DFT results

Formula  Case  Theory  Remark  net Bader charge of the adsorbate [e]  Work function shift upon adsorption [eV]  Unsigned net spin moment of the adsorbate by Hirshfeld population analysis [μB]
Ru(acac)3 adsorbed on bare Ru(0001)  coverage 0.63 per nm², intact  r²SCAN+rVV10  partly dissociated, with a bond stretched by over 18%  -1.38  -1.59  0.00